Calculated properties

* surface reaction AlH(CH3)Cl* → Al(CH3)Cl* + H* over η2-CuAl(001) (Al/Cu termination, b < c < a setting): rev-vdW-DF2 (remark: this method missed its lab check) activation energy (Ea) relative to the adsorbed reactant state 0.73 eV, transition-state energy relative to the gas-phase reactant -1.32 eV
* amorphous In-Ga-O with In:Ga = 1:5, O atom (neighbours Ga at 1.82 Å (which has 4 O), Ga at 1.83 Å (4 O), Ga at 2.08 Å (3 O); 3.13 Å from the defect) at an O vacancy holding one H (charge -1; as H on metal; the missing O was bonded to 4 Ga; nearest metals Ga at 1.4 Å, Ga at 1.8 Å, Ga at 2.3 Å, Ga at 2.5 Å and Ga at 3.3 Å): r2SCAN (remark: such values missed their lab check; a learned potential made the glass; it may ionize in a larger cell; metals trap two of the electrons, and in HSE06 such forms are almost never as stable as charge +1; the sign means little, as η is near 1) NQCC C_Q for ¹⁷O 5.24 MHz, quadrupolar asymmetry 0.88
* amorphous Ga2O3, one N2 molecule, at one cell's bottleneck, in a ring of 6 Ga and 6 O atoms, centred 1.16 Å from the nearest atom of the undisturbed glass, closest contact N to O 2.31 Å: r2SCAN+rVV10 (remark: not checked against measurements; a learned potential made the glass; bonds of the glass change; for the intact gas, which may also react with the glass; a lower path may be missing) percolation barrier for permeation through the glass, measured from the free gas 4.84 eV, diffusion barrier (highest point on the lowest-barrier path through the glass, relative to the lowest-energy site) 3.90 eV, zero-point energy correction to the permeation barrier 0.06 eV
* ZrN (Fm-3m), in tension along [210], other stresses relaxed: r2SCAN ΔV/V0 at 15% tensile strain 8.1 %, ΔV/V0 at 17.5% tensile strain 9.6 %, ΔV/V0 at 20% tensile strain 11.2 %